When Sr on Ga's site in β-Ga2O3 [C2/m] (octahedral Ga site, charge -1, no free-carrier scattering, 1e20 defects/cm³) is calculated with HSE06 (partly with r2SCAN force constants) + T-matrix and Boltzmann transport (remark: the same calculation in r2SCAN missed its lab check on dopants that give free carriers; the defect's scattering is probably a little low), the average phonon-defect relaxation rate 1/τ at 1.5 THz, force-constant change only is 3.8 ns⁻¹, the average phonon-defect relaxation rate 1/τ at 2 THz, force-constant change only is 31 ns⁻¹, the average phonon-defect relaxation rate 1/τ at 3 THz, force-constant change only is 70 ns⁻¹, the average phonon-defect relaxation rate 1/τ at 4 THz, force-constant change only is 92 ns⁻¹ and the average phonon-defect relaxation rate 1/τ at 6 THz, force-constant change only is 70 ns⁻¹.